Calculated properties

According to r2SCAN+rVV10, a (112̄0)-cut slab of B4 (wurtzite, P63mc) GaN with 10 cationic layers and vacuum on both sides (HF adsorbed on both faces, 3 per 29 Å² on each) (remark: not checked against measurements) has a surface stress along the cell's 5.19 Å edge (positive if tensile) of -1.26 N/m, a surface stress perpendicular to the cell's 5.19 Å edge (positive if tensile) of -0.02 N/m and a magnitude of the shear surface stress along the cell's 5.19 Å edge of 0.08 N/m.